At the vdW-DF level, the (110) surface of CoPt3 in Pmmm (8.8 Å film) (remark: doubtful: it includes the strain energy of another functional's geometry) shows a surface energy per unit area of 1.53 J/m².
According to r2SCAN+D3(BJ), MoS2SeTeV in Pm has a density of electronic states g(E) within roughly 0.4 eV on either side of the Fermi level of 0.222 states/eV per atom, a spin polarisation in the vicinity of the Fermi level of -34.45 % and a maximum local spin moment of 1.012 μ_B.
According to DFT (LDA), phosphorus at the sulfur position (next to 2 Mo and 1 Zr) in MoS8WZr2 in Pmm2 (1-in-16 replacement) (remark: doubtful: it includes the strain energy of another functional's geometry) has a substitution energy E_sub of 1.94 eV.
According to optB86b-vdW, GePtRh in F-43m has a V/N of 16.2 A^3/atom.
At the DFT-PBEsol level, the (100) surface of As2In5PSb2 in Imm2 (4.4 Å slab) shows a surface energy per unit area of 0.42 J/m².
According to BEEF-vdW, tin at the antimony position in FrNa2S4Sb in I-42m (1-in-4 replacement) has a total spin magnetic moment of the cell of 0.999 μ_B and a maximum local spin moment of 0.136 μ_B.
At the DFT-PBEsol level, the (100) surface of stannite CdCu2SiTe4 in I-42m (12.2 Å slab) shows a computed energy band gap of 0.58 eV.
According to HSEsol, a neutral Ga vacancy (site 1 of 3) in Mg2PdGa8 in P4/mmm (33-atom cell) (remark: doubtful: a reported test of magnetic order or of stability may not show what is said of it) has a density of electronic states g(E) within roughly 0.4 eV on either side of the Fermi level of 0.261 states/eV per atom.
According to DFT-r2SCAN, HfNb2Al4 in I4/mmm has a lattice parameter along the a axis of 6.692 Å, a cell parameter along the c axis of 5.416 Å, a D_calc of 6.466 g cm⁻³, an average nearest-neighbor distance of 2.677 Å and an average distance between Hf and its 4 nearest neighbours of 2.887 Å.
According to DFT-r2SCAN, copper at the titanium position in ramsdellite O2Ti in Pnma (1-in-8 replacement) has a substitution energy E_sub of 9.94 eV.
According to DFT-PBEsol, the (10-10) surface of AgPd2RhSc4 in R-3m (6.7 Å slab) has a surface energy per unit area of 1.54 J/m².
According to r2SCAN+rVV10, the neutral hydrogen interstitial in CuF6MgNa in P312 (vs. pure elements, 27 atoms/cell) has a ΔE_f of -1.42 eV.
At the DFT-HSE06 level, a neutral As-on-Pd antisite (12-fold site) in Pd7InSb2As2 in C2/m (48-atom cell) shows a density of electronic states g(E) within roughly 0.4 eV on either side of the Fermi level of 0.270 states/eV per atom.
At the DFT (LDA) level, mercury at the indium position in fluorite-type AuIn2 (1-in-16 replacement) (remark: doubtful: it includes the strain energy of another functional's geometry) shows a substitution energy E_sub of 0.38 eV.
At the DFT-HSE06 level, the (110) surface of Sr8RhAu2 in C2/m (7.6 Å film) shows a work function φ of 2.59 eV.
At the SevenNet-l3i5 (machine-learned potential) level, Sb5ScY4 in I4/m shows a G_H of 27.95 GPa, a Young's modulus (Voigt–Reuss–Hill average) of 72.70 GPa, a stiffness matrix element C11 of 126.5 GPa, a stiffness matrix element C12 of 37.02 GPa, a stiffness matrix element C13 of 19.74 GPa and a stiffness matrix element C33 of 141.0 GPa.
According to DFT (LDA), Au8In in C2/m (remark: doubtful: it includes the strain energy of another functional's geometry) has an E_f of -0.07 eV/atom.
At the DFT-HSE06 level, a (111) film of Fr2PtI6 (about 13 Å thick (on the ordered crystal's own axes), with Rb for the outermost Fr) shows an IP of 6.15 eV.
According to DFT-HSE06, the (100) surface of AgMg6Rh in I4/mmm (6.8 Å slab) (remark: doubtful) has a density of electronic states g(E) within roughly 0.2 eV on either side of the Fermi level of 0.273 states/eV per atom.
According to BLYP, La4IrRh3Au2 in Cm has a density of electronic states g(E) within roughly 0.4 eV on either side of the Fermi level of 0.635 states/eV per atom.
At the DFT-HSE06 level, the (10-10) surface of IrRhTa in P6_3/mmc (11.4 Å slab) (remark: doubtful: it includes the strain energy of another functional's geometry) shows a surface energy per unit area of 2.56 J/m².
According to DFT-r2SCAN, potassium at the barium position in B3Ba4N6Na in Im-3m (1-in-16 replacement) has a lattice parameter along the a axis of 7.907 Å, a ⟨d⟩ from the doped site to its 6 NNs of 2.956 Å and a volume change per atom of -0.234 %.
According to DFT-PBEsol, chlorine at the tellurium position in K2PtTe2 in C2/m (1-in-14 replacement) (remark: doubtful: this method may have relaxed the cell to another structure than the given one) has a computed largest spacing between adjacent energy levels near the Fermi level of 0.607 eV.
According to rVV10, a nanosheet of HfTe4Ti in P2/m (3-layer-thick film) has a density of electronic states g(E) within roughly 0.2 eV on either side of the Fermi level of 0.353 states/eV per atom.